Computed values

With TASK, we obtain for In on Si's site near the interface of amorphous SiO2 on amorphous InGaZnO4 (5.8 Å into the amorphous SiO2 from interface 2, at a site bonded to 4 O) (remark: one site in one model; involves a charge at which the stack's own anions bond to each other; not converged with the cell's size; the same calculation in HSE06 missed its lab check) an effective correlation energy U for defect charge q = +1 of 0.88 eV and an effective correlation energy U for defect charge q = 0 of -1.12 eV. With HISS, we obtain for O interstitial close to the Si(001)/HfO2 interface (0.6 Å from interface 2 into the Si, lower (001) Si face in contact with HfO2, 2×Si bonds for Q = +2, 2×Si bonds for Q = 0) (remark: one site in one model; a metastable level in HSE06; the same calculation in HSE06 missed its lab check) a trap energy ET − EV for the +2/+1 transition, referenced to the Si valence band of 1.24 eV. With r²SCAN, we obtain for a Zn atom (bonded to 4 O; 3.42 Å from the defect) at an O vacancy holding two H (charge +2; as one H on metal and a hydroxyl; the missing O was bonded to 4 In; nearest metals In at 2.2 Å, In at 2.2 Å, In at 2.5 Å, Zn at 3.0 Å and In at 3.1 Å) in amorphous In-Ga-Zn oxide (In:Ga:Zn = 2:1:3) (remark: not checked against measurements; a learned potential made the glass; includes a lasting rearrangement of the glass; without the cell's charged background, about 0.2 eV higher per unit of positive charge; with the core hole its sign may differ) a Zn 1s binding energy shift without final-state effects, relative to the Zn average in the defect-free film of 0.51 eV and a Zn 1s binding energy shift in the initial-state approximation, relative to the same atom without the defect of 0.38 eV. With DD-RSH-CAM, we obtain for F in an interstitial position in wurtzite CdSe (P6_3mc, hexagonal) a shortest F–Cd bond length, q = +1 of 2.21 Å.